Calculated properties

Crystal  System  Theory  Remark  Hf 4f7/2 CLS relative to the substrate component [eV]
bare monoclinic HfO2(001)  surface Hf atom (bonded to 5 O, and to S of the adsorbate; 0.8 Å below the adsorbate-free surface's top heavy atom) beside reacted EtSH (split into C2H5S (on Hf) and H (on O)), coverage 0.95 per nm²  PBEsol ΔSCF on r2SCAN+rVV10 geometries  its lab check passed, but had no case like this; the surface is metastable, as it has a lower form; other products may be lower; less sure for a transition metal in a compound  -0.16